formula; space group; system; theory; remark; result
Mn3Al5; P4/mmm; -; DFT (PBEsol); -; calculated band-gap energy 0.00 eV
Li5HF4; R-3m, rhombohedral; -; DFT (PBEsol); -; E_form -2.46 eV/atom
NaC9H7O7; P-1, triclinic; -; hybrid DFT (HSE06); -; calculated band-gap energy 4.35 eV
Ti3S2Te4; P3m1; -; r2SCAN+D3(BJ); -; E_form -1.08 eV/atom
Sc4AsTe4; I4/m, tetragonal; -; DFT (r2SCAN); -; E_form -1.40 eV/atom
UCu2As2 (uranium copper arsenide); P-3m1, trigonal; -; WC; -; net magnetization 0.40 Bohr magnetons per atom
MoMnGaC (molybdenum manganese gallium carbide); P-3m1, trigonal; -; hybrid DFT (HSE06); -; calculated band-gap energy 0.00 eV
O1-NiO2; P-3m1; +1.12% shear strain between [11-20] and [1-100]; DD-r2SCANH; doubtful: the k-points may have missed a band edge, or a crossing of bands; calculated band-gap energy 2.21 eV